Relaxed structures from a DFT study of CH3CH2CHC adsorbed on Mo/Si-terminated tetragonal MoSi2(110)

They can include metastable forms and reference structures, such as a clean host or a free molecule. Learned potentials proposed many of the starting structures, and made any amorphous part.

A slab (C4H6Mo28Si56), relaxed in rev-vdW-DF2 with the first 42 atoms held:
94
Lattice="12.0174 0 0 -6.0044 10.4182 0 0 0 25" pbc="T T F"
Si 10.746 0.245 6
Mo 8.155 0.744 6
Si 5.564 1.243 6
Si 3.021 1.733 6
Mo 0.43 2.232 6
Si 9.857 2.732 6
Si 7.314 3.222 6
Mo 4.723 3.721 6
Si 2.132 4.22 6
Si -0.411 4.71 6
Mo -3.002 5.209 6
Si 6.424 5.708 6
Si 3.881 6.198 6
Mo 1.29 6.697 6
Si -1.301 7.197 6
Si -3.844 7.686 6
Mo 5.583 8.186 6
Si 2.992 8.685 6
Si 0.449 9.175 6
Mo -2.142 9.674 6
Si -4.733 10.173 6
Mo 0 0 8.274
Si 9.426 0.499 8.274
Si 6.884 0.989 8.274
Mo 4.293 1.488 8.274
Si 1.702 1.988 8.274
Si -0.841 2.477 8.274
Mo 8.585 2.977 8.274
Si 5.994 3.476 8.274
Si 3.451 3.966 8.274
Mo 0.86 4.465 8.274
Si -1.731 4.964 8.274
Si 7.744 5.454 8.274
Mo 5.153 5.953 8.274
Si 2.562 6.452 8.274
Si 0.019 6.942 8.274
Mo -2.572 7.441 8.274
Si 6.854 7.941 8.274
Si 4.312 8.431 8.274
Mo 1.721 8.93 8.274
Si -0.871 9.429 8.274
Si -3.413 9.919 8.274
Mo 8.157 0.758 10.505
Mo 0.434 2.234 10.523
Mo 4.72 3.718 10.537
Mo -2.998 5.208 10.509
Mo 1.293 6.696 10.54
Mo 5.584 8.188 10.527
Mo -2.146 9.658 10.506
Si 10.746 0.258 10.559
Si 5.568 1.232 10.555
Si 3.018 1.71 10.559
Si 9.859 2.736 10.56
Si 7.308 3.228 10.574
Si 2.136 4.217 10.592
Si -0.405 4.708 10.58
Si 6.434 5.707 10.564
Si 3.883 6.202 10.589
Si -1.3 7.19 10.577
Si -3.852 7.683 10.571
Si 2.996 8.709 10.562
Si 0.443 9.184 10.557
Si -4.735 10.165 10.562
Mo 12.009 0.009 12.707
Mo 4.311 1.43 12.706
Mo 8.597 2.998 12.713
Mo -2.591 7.416 12.719
Mo 1.693 8.983 12.71
Si 9.401 0.514 12.807
Si 6.909 1.039 12.815
Si -0.817 2.51 12.818
Si 3.443 3.715 12.808
Mo 0.886 4.449 12.763
Si -1.745 4.96 12.807
Si 7.719 5.462 12.808
Mo 5.105 5.972 12.774
Si 2.502 6.671 12.783
Si 4.338 8.473 12.846
Si -0.906 9.38 12.812
Si -3.399 9.892 12.809
Si 1.668 1.948 12.851
Si 5.983 3.455 12.856
Si 0.012 6.961 12.878
Si 6.794 7.933 12.863
C 3.167 5.259 13.797
C 4.022 5.653 14.892
H 3.835 6.655 15.308
H 4.656 3.682 15.485
H 6.685 5.136 15.767
C 4.561 4.691 15.923
C 5.891 5.13 16.531
H 3.807 4.605 16.732
H 5.822 6.149 16.942
H 6.199 4.456 17.344

A slab (C4H6Mo28Si56), relaxed in rev-vdW-DF2 with the first 42 atoms held:
94
Lattice="12.0174 0 0 -6.0044 10.4182 0 0 0 25" pbc="T T F"
Si 10.746 0.245 6
Mo 8.155 0.744 6
Si 5.564 1.243 6
Si 3.021 1.733 6
Mo 0.43 2.232 6
Si 9.857 2.732 6
Si 7.314 3.222 6
Mo 4.723 3.721 6
Si 2.132 4.22 6
Si -0.411 4.71 6
Mo -3.002 5.209 6
Si 6.424 5.708 6
Si 3.881 6.198 6
Mo 1.29 6.697 6
Si -1.301 7.197 6
Si -3.844 7.686 6
Mo 5.583 8.186 6
Si 2.992 8.685 6
Si 0.449 9.175 6
Mo -2.142 9.674 6
Si -4.733 10.173 6
Mo 0 0 8.274
Si 9.426 0.499 8.274
Si 6.884 0.989 8.274
Mo 4.293 1.488 8.274
Si 1.702 1.988 8.274
Si -0.841 2.477 8.274
Mo 8.585 2.977 8.274
Si 5.994 3.476 8.274
Si 3.451 3.966 8.274
Mo 0.86 4.465 8.274
Si -1.731 4.964 8.274
Si 7.744 5.454 8.274
Mo 5.153 5.953 8.274
Si 2.562 6.452 8.274
Si 0.019 6.942 8.274
Mo -2.572 7.441 8.274
Si 6.854 7.941 8.274
Si 4.312 8.431 8.274
Mo 1.721 8.93 8.274
Si -0.871 9.429 8.274
Si -3.413 9.919 8.274
Mo 8.152 0.733 10.508
Mo 0.431 2.23 10.514
Mo 4.722 3.719 10.521
Si -0.403 4.703 10.547
Si 6.415 5.705 10.544
Mo 1.288 6.699 10.52
Mo 5.586 8.186 10.514
Mo -2.142 9.685 10.502
Si 10.739 0.242 10.567
Si 5.569 1.24 10.572
Si 3.02 1.734 10.567
Si 9.862 2.719 10.584
Si 7.303 3.21 10.59
Si 2.137 4.219 10.569
Mo 9.016 5.204 10.572
Si 3.878 6.201 10.57
Si -1.3 7.206 10.582
Si -3.84 7.697 10.579
Si 2.994 8.681 10.561
Si 0.445 9.174 10.556
Si -4.733 10.175 10.56
Mo 12.015 0.002 12.714
Mo 4.286 1.482 12.717
Mo 0.867 4.463 12.713
Mo 5.154 5.962 12.715
Mo -2.56 7.497 12.737
Mo 1.721 8.926 12.705
Si 9.391 0.505 12.816
Si 6.92 0.984 12.836
Si 1.674 1.989 12.828
Si -0.797 2.467 12.825
Mo 8.576 2.934 12.777
Si 5.946 3.474 12.845
Si 3.481 3.969 12.837
Si -1.634 4.992 12.842
Si 7.671 5.521 12.819
Si 2.54 6.452 12.826
Si 0.05 6.955 12.849
Si 6.826 7.967 12.841
Si 4.33 8.433 12.81
Si -0.879 9.441 12.791
Si -3.402 9.921 12.791
C 8.932 4.824 14.028
C 8.688 3.871 15.037
H 7.665 3.826 15.444
H -1.278 3.407 15.497
H 9.516 1.21 15.715
C 9.748 3.359 15.982
C 9.485 1.957 16.525
H -2.22 4.067 16.834
H 8.49 1.895 16.991
H 10.233 1.677 17.281

A slab (C4H6Mo28Si56), relaxed in rev-vdW-DF2 with the first 42 atoms held:
94
Lattice="12.0174 0 0 -6.0044 10.4182 0 0 0 25" pbc="T T F"
Si 10.746 0.245 6
Mo 8.155 0.744 6
Si 5.564 1.243 6
Si 3.021 1.733 6
Mo 0.43 2.232 6
Si 9.857 2.732 6
Si 7.314 3.222 6
Mo 4.723 3.721 6
Si 2.132 4.22 6
Si -0.411 4.71 6
Mo -3.002 5.209 6
Si 6.424 5.708 6
Si 3.881 6.198 6
Mo 1.29 6.697 6
Si -1.301 7.197 6
Si -3.844 7.686 6
Mo 5.583 8.186 6
Si 2.992 8.685 6
Si 0.449 9.175 6
Mo -2.142 9.674 6
Si -4.733 10.173 6
Mo 0 0 8.274
Si 9.426 0.499 8.274
Si 6.884 0.989 8.274
Mo 4.293 1.488 8.274
Si 1.702 1.988 8.274
Si -0.841 2.477 8.274
Mo 8.585 2.977 8.274
Si 5.994 3.476 8.274
Si 3.451 3.966 8.274
Mo 0.86 4.465 8.274
Si -1.731 4.964 8.274
Si 7.744 5.454 8.274
Mo 5.153 5.953 8.274
Si 2.562 6.452 8.274
Si 0.019 6.942 8.274
Mo -2.572 7.441 8.274
Si 6.854 7.941 8.274
Si 4.312 8.431 8.274
Mo 1.721 8.93 8.274
Si -0.871 9.429 8.274
Si -3.413 9.919 8.274
Mo 8.158 0.755 10.509
Mo 0.43 2.221 10.502
Mo 4.719 3.72 10.514
Mo -3 5.208 10.52
Si 3.891 6.201 10.544
Si -1.309 7.203 10.547
Mo 5.584 8.187 10.52
Mo -2.143 9.676 10.514
Si 10.741 0.249 10.572
Si 5.571 1.246 10.568
Si 3.022 1.732 10.56
Si 9.861 2.733 10.557
Si 7.312 3.226 10.561
Si 2.128 4.209 10.579
Si -0.412 4.701 10.582
Si 6.428 5.706 10.57
Mo 1.29 6.703 10.572
Si -3.849 7.687 10.569
Si 3.003 8.696 10.59
Si 0.444 9.188 10.582
Si -4.732 10.173 10.567
Mo 0.008 0.006 12.716
Mo 4.296 1.486 12.714
Mo 8.585 2.981 12.705
Mo 0.849 4.409 12.737
Mo 5.152 5.945 12.714
Mo -2.579 7.445 12.713
Si 9.392 0.505 12.836
Si 6.919 0.986 12.822
Si 1.691 1.986 12.791
Si -0.833 2.465 12.791
Si 5.976 3.474 12.809
Si 3.48 3.939 12.842
Si -1.761 4.952 12.85
Si 7.766 5.455 12.826
Si 2.636 6.383 12.818
Si -0.076 6.917 12.845
Si 6.825 7.938 12.837
Si 4.361 8.433 12.845
Mo 1.731 8.974 12.776
Si -0.914 9.438 12.821
Si -3.385 9.917 12.829
C 1.378 7.085 14.028
C 1.63 8.053 15.022
H 2.651 8.085 15.435
H -0.407 8.609 15.452
C 0.569 8.566 15.967
H 0.809 9.597 16.277
H 0.163 6.643 16.912
C 0.449 7.665 17.204
H 1.405 7.606 17.745
H -0.311 8.051 17.899

A slab (C4H6Mo28Si56), relaxed in rev-vdW-DF2 with the first 42 atoms held:
94
Lattice="12.0174 0 0 -6.0044 10.4182 0 0 0 25" pbc="T T F"
Si 10.746 0.245 6
Mo 8.155 0.744 6
Si 5.564 1.243 6
Si 3.021 1.733 6
Mo 0.43 2.232 6
Si 9.857 2.732 6
Si 7.314 3.222 6
Mo 4.723 3.721 6
Si 2.132 4.22 6
Si -0.411 4.71 6
Mo -3.002 5.209 6
Si 6.424 5.708 6
Si 3.881 6.198 6
Mo 1.29 6.697 6
Si -1.301 7.197 6
Si -3.844 7.686 6
Mo 5.583 8.186 6
Si 2.992 8.685 6
Si 0.449 9.175 6
Mo -2.142 9.674 6
Si -4.733 10.173 6
Mo 0 0 8.274
Si 9.426 0.499 8.274
Si 6.884 0.989 8.274
Mo 4.293 1.488 8.274
Si 1.702 1.988 8.274
Si -0.841 2.477 8.274
Mo 8.585 2.977 8.274
Si 5.994 3.476 8.274
Si 3.451 3.966 8.274
Mo 0.86 4.465 8.274
Si -1.731 4.964 8.274
Si 7.744 5.454 8.274
Mo 5.153 5.953 8.274
Si 2.562 6.452 8.274
Si 0.019 6.942 8.274
Mo -2.572 7.441 8.274
Si 6.854 7.941 8.274
Si 4.312 8.431 8.274
Mo 1.721 8.93 8.274
Si -0.871 9.429 8.274
Si -3.413 9.919 8.274
Mo 8.156 0.745 10.519
Mo 0.429 2.232 10.503
Mo 4.724 3.713 10.522
Mo 9.012 5.212 10.51
Mo 1.294 6.698 10.548
Mo 5.582 8.191 10.534
Mo -2.135 9.671 10.51
Si 10.748 0.265 10.555
Si 5.569 1.242 10.556
Si 3.02 1.722 10.561
Si 9.85 2.742 10.566
Si 7.306 3.223 10.572
Si 2.129 4.201 10.562
Si -0.422 4.705 10.559
Si 6.434 5.707 10.567
Si 3.88 6.193 10.593
Si -1.298 7.193 10.575
Si -3.851 7.691 10.572
Si 2.994 8.685 10.589
Si 0.454 9.174 10.581
Si -4.724 10.178 10.555
Mo 0.032 0.033 12.702
Mo 4.305 1.471 12.706
Mo 8.566 2.99 12.723
Mo 0.813 4.428 12.709
Mo -2.58 7.449 12.71
Si 9.399 0.551 12.844
Si 6.888 0.964 12.803
Si 1.698 2.01 12.811
Si -0.842 2.454 12.804
Si 5.958 3.507 12.843
Si 3.474 3.912 12.836
Si -1.784 4.985 12.822
Si 7.727 5.467 12.824
Mo 5.113 5.947 12.772
Si 2.422 6.269 12.816
Si 4.384 8.666 12.784
Mo 1.745 8.946 12.763
Si -0.882 9.426 12.808
Si -3.394 9.906 12.811
Si 0.001 6.919 12.888
Si 6.848 7.967 12.867
C 3.584 7.335 13.796
C 4.323 6.761 14.895
H 5.096 7.408 15.334
H 2.924 5.201 15.425
H 5.209 4.224 15.846
C 3.718 5.807 15.898
C 4.742 4.901 16.578
H 3.21 6.416 16.673
H 5.545 5.495 17.042
H 4.274 4.292 17.365
